DFT results

Calculations on the transition state for the gas-phase ligand-exchange reaction WH2Br3 + AlH3 → WH3Br2 + AlH2Br (on the doublet potential energy surface) with ωB97X-D3(BJ) yield a breaking W–Br bond length of 2.47 Å, a Mayer bond index of the breaking W···Br bond of 0.93, a breaking Al–H bond length of 1.71 Å, a Mayer bond index of the breaking Al···H bond of 0.43, a distance between the W and H atoms of the bond being made of 1.84 Å and a MBO(W···H) for the bond being formed of 0.49.